Simulation summary

Compound  Case  Method  Remark  Bader charge of F (ground state) [e]  Bader charge of F (with the core hole, counting its charge) [e]
dimerized Si(100) (2×1) with a monolayer of F, one on each dimer atom  surface F atom (bonded to Si, and to Ti of the adsorbate; 0.1 Å above the adsorbate-free surface's top heavy atom) beside intact adsorbed Ti(NMe2)4, surface coverage 0.85 nm⁻²  r2SCAN on r2SCAN+rVV10 geometries  partly dissociated, with a bond stretched by over 18%; at best metastable, as a reacted form is lower  -0.86  -0.10